Simulation summary

unsupported (110) nanosheet comprising 8 cationic layers of m-ZrO2 (P21/c), with 5 adsorbed H2O per face in a 39 Å² surface unit cell
functional: one-shot HSE06 on r²SCAN+rVV10 orbitals and geometries
remark: not checked against measurements; some molecules are loosely bound and turn easily; sensitive to the arrangement of H
change in ionisation energy from the bare film (from the bulk band edge, mean of both faces): 0.68 eV

freestanding Hf0.5Zr0.5O2 membrane with (101) faces and 8 cation layers, derived from the polar oIII polymorph (Pca2_1), polarization along the c axis, alternating Hf/Zr layers, coverage of 5 H2O per 37 Å² on each surface
functional: one-shot HSE06 on r²SCAN+rVV10 orbitals and geometries
remark: not checked against measurements; some molecules are loosely bound and turn easily; sensitive to the arrangement of H
change in ionisation energy from the bare film (from the bulk band edge, mean of both faces): -0.18 eV

freestanding HfO2 membrane with (101) faces and 8 cation layers, derived from the polar oIII polymorph (Pca2_1), c as the polar axis, biaxial strain of +1.5%, OH⁻/H⁺ adsorbed on the positive/negative polar surfaces, 1 each per 37 Å²
functional: one-shot HSE06 on r²SCAN+rVV10 orbitals and geometries
remark: not checked against measurements; sensitive to the arrangement of H
change in ionisation energy from the bare film (from the bulk band edge, mean of both faces): 0.06 eV